DFT results

Compound	Space group	Functional	Result
Ca2MoO6Sr	#14	r2SCAN meta-GGA	electron DOS mass mde 1.4 m_0; Nc at 300 K 4.2e+19 cm⁻³; gap to the next-higher conduction band 0.13 eV; hole effective mass mp* 5.2 m_0; mh* (DOS) 6.4 m_0; valence band effective density of states Nv at 300 K 4.1e+20 cm⁻³
NH4CuPO4·H2O	#14	r²SCAN+rVV10	electron DOS mass mde 13 m_0; Nc at 300 K 1.2e+21 cm⁻³; ΔE to next CB (same spin) 0.05 eV; separation between the spin-up and spin-down conduction band minima 0.08 eV; hole effective mass mp* 28 m_0; in-plane mh* 19 m_0
AgIrS2	#13	r2SCAN meta-GGA	electron DOS mass mde 0.70 m_0; Nc at 300 K 1.5e+19 cm⁻³; gap to the next-higher conduction band 0.31 eV; hole effective mass mp* 0.50 m_0; mh* (DOS) 0.62 m_0; valence band effective density of states Nv at 300 K 1.2e+19 cm⁻³
CdCl8Ga2	#12	r²SCAN+rVV10	electron DOS mass mde 0.55 m_0; Nc at 300 K 1e+19 cm⁻³; gap to the next-higher conduction band 0.83 eV; hole effective mass mp* 4.8 m_0; mh* (DOS) 6.4 m_0; valence band effective density of states Nv at 300 K 4.1e+20 cm⁻³
BaFeH2O11P3	#1	r²SCAN+U	electron DOS mass mde 22 m_0; Nc at 300 K 2.6e+21 cm⁻³; ΔE to next CB (same spin) 0.01 eV; separation between the spin-up and spin-down conduction band minima 0.12 eV; hole effective mass mp* 8.5 m_0; mh* (DOS) 6.1 m_0
CsTlAg2Br6	R3	r²SCAN+rVV10	electron DOS mass mde 0.45 m_0; Nc at 300 K 7.5e+18 cm⁻³; gap to the next-higher conduction band 2.42 eV; hole effective mass mp* 1.4 m_0; mh* (DOS) 4.3 m_0; valence band effective density of states Nv at 300 K 2.2e+20 cm⁻³
LiY3GeS7	P63	r2SCAN meta-GGA	electron DOS mass mde 1.5 m_0; Nc at 300 K 4.4e+19 cm⁻³; gap to the next-higher conduction band 0.35 eV; hole effective mass mp* 1.9 m_0; mh* (DOS) 2.7 m_0; valence band effective density of states Nv at 300 K 1.1e+20 cm⁻³
F6Hg3Te2V	#12	r²SCAN+U	electron DOS mass mde 6.9 m_0; Nc at 300 K 4.6e+20 cm⁻³; ΔE to next CB (same spin) 0.00 eV; separation between the spin-up and spin-down conduction band minima 0.44 eV; hole effective mass mp* 8.6 m_0; mh* (DOS) 5.8 m_0